{"formula": "HfZrPt2Sn2", "sg": "Pm", "xc": "r2SCAN", "calculated electronic band gap [eV]": 1.1}
{"formula": "Rb2Y4Cu4S9", "sg": "C2/m, #12", "xc": "HSE06", "calculated electronic band gap [eV]": 1.9}
{"formula": "Sr3Cu3(PO4)4", "sg": "P21/c", "xc": "HSE06", "calculated electronic band gap [eV]": 3.8}
{"formula": "MgAg14Au", "sg": "Amm2, #38", "xc": "r2SCAN", "calculated electronic band gap [eV]": 0.0}
{"formula": "BaCu2GeSe4", "sg": "I222, #23", "xc": "HSE06", "calculated electronic band gap [eV]": 1.0, "observed": "BaCu2GeSe4 (trigonal, P31): band gap = 1.88 eV (single crystal)"}
{"formula": "GaNpSn2Br8", "sg": "P2/m", "xc": "r2SCAN+U", "calculated electronic band gap [eV]": 2.2}
{"formula": "Ni2V3W(PO4)6", "sg": "P1, #1", "xc": "r2SCAN+U", "calculated electronic band gap [eV]": 1.3}
{"formula": "RbK3Br4", "sg": "Cmmm, #65", "xc": "HSE06", "calculated electronic band gap [eV]": 5.6}
{"formula": "C26H30O10", "sg": "P-1, #2", "xc": "HSE06", "calculated electronic band gap [eV]": 3.2}
{"formula": "Sc2BiN", "sg": "P4/nmm", "xc": "r2SCAN", "calculated electronic band gap [eV]": 0.0}
{"formula": "Ca3Cu3(AsO4)4", "sg": "C2, #5", "xc": "HSE06", "calculated electronic band gap [eV]": 3.8}
{"formula": "Rb2BrF7", "sg": "C2/c, #15", "xc": "HSE06", "calculated electronic band gap [eV]": 5.1}
{"formula": "barium orthoborate", "sg": "Pnnm, #58", "xc": "HSE06", "calculated electronic band gap [eV]": 4.7}
{"formula": "Cs2Ba2TeO6", "sg": "C2/m, #12", "xc": "HSE06", "calculated electronic band gap [eV]": 3.7}
{"formula": "BaMn2FeH8", "sg": "P-3", "xc": "HSE06", "calculated electronic band gap [eV]": 2.9}
{"formula": "Ce2HfZrN4", "sg": "P2/m, #10", "xc": "r2SCAN", "calculated electronic band gap [eV]": 0.0}